Computed values

interstitial H near the interface of nitrided SiO2 on 4H-SiC(11-20), 2.1 Å into the amorphous SiO2 from interface 1, bonded to 1 N at charge +1, bonded to 1 Si at charge -1 / DFT-HSE06 (remark: one site in one model; a metastable level; its rebonding leaves an atom further out short of a bond; this method missed its lab check) / ε(0/-1) − E_VBM, 4H-SiC: 1.71 eV / 0/-1 transition level below the CBM of 4H-SiC: 1.43 eV / E(0/-1) − E_V, with E_V of amorphous SiO2: 4.25 eV / trap depth below the conduction band of amorphous SiO2, 0/-1 transition: 3.22 eV
a Si vacancy near the interface of Al2O3 on 4H-SiC(0001), 3.3 Å into the 4H-SiC from interface 1, the Si face, (0001), of 4H-SiC against Al2O3, at a site bonded to 4 C / DFT-r2SCAN (remark: one site in one model; the defect moves or rebonds away from this site; the same calculation in HSE06 missed its lab check) / ε(+2/+1) − E_VBM, 4H-SiC: 0.99 eV / ε(+1/-1) − E_VBM, 4H-SiC: 1.46 eV